Computed values

1. Hf₃CrN₄ [R-3m]: WC net moment 0.2 μB per atom
2. Cr₄Mg₂CAs [P-3m1]: HISS net moment 2.0 μB per atom
3. VPt₄S₃Se₇ [P3m1]: v2-sregTM net moment 0.1 μB per atom
4. V₄Fe₇RhSi₄ [P-43m], same cell size and shape as Mn₄Fe₇RhSi₄: LDA net moment 0.3 μB per atom
5. GdCr₂Ge₂ [I4/mmm]: PBEsol+U net moment 1.4 μB per atom
6. Sc₃Rh₄CoC₂ [P4/mbm]: PBE net moment 0.0 μB per atom
7. UNi₂B₂C [I4/mmm], uniaxially strained by +2.25% along [110]: PBEsol+SOC net moment 0.0 μB per atom
8. Co₂Al₃Ni₃ [Pm]: PBEsol net moment 0.2 μB per atom
9. Ba3NiO4 [R-3c]: PBEsol net moment 0.2 μB per atom
10. Ti₂CrPt₉ [P4/mmm], (110) plane strained biaxially by -3%, remaining dimensions unchanged: r2SCAN net moment 0.3 μB per atom
11. Na3FeO4 [I4/mmm]: HSE06 (remark: not the ground state) net moment 0.6 μB per atom
12. W₂Ir₃Co₃ [P-6m2], +0.75% equibiaxial strain in (11-20): PBEsol net moment 0.2 μB per atom
13. Co₄Zn [I4/m], parallel (FM) spin order: PBEsol+SOC net moment 1.2 μB per atom
14. Co₄Pd₃Mn₂ [C2/m]: PBEsol net moment 1.6 μB per atom
15. Ba₂RuPbS₆ [P4/mmm], 2 GPa: HSE06 net moment 0.3 μB per atom
16. MnRu [Pm-3m], same cell size and shape as MnFe: PBEsol net moment 1.3 μB per atom
17. CsRb₂RhO₄ [I-4m2], uniaxially strained by -3% along [001], zero transverse strain: HSE06 net moment 0.2 μB per atom
18. CrWN₂ [Cm], -2.25% equibiaxial strain in (001): LDA net moment 0.0 μB per atom
19. Ba5V5O14 [P-3m1], +1% biaxial strain in the (0001) plane: PBEsol net moment 0.2 μB per atom
20. NpOSe [P4/nmm]: TASK net moment 1.0 μB per atom
21. Na₂FeRuO₆ [R-3]: TM net moment 0.3 μB per atom
22. MgCd₂Cu₂O₅ [Cm]: HSE06 (remark: not the ground state) net moment 0.2 μB per atom
23. ordered Hf₀.₅Zr₀.₅Fe₂ [F-43m], uniaxially strained by +2% along [001]: PBEsol net moment 1.0 μB per atom
24. Cs₂KCrBrCl₅ [I4mm]: BEEF-vdW net moment 0.3 μB per atom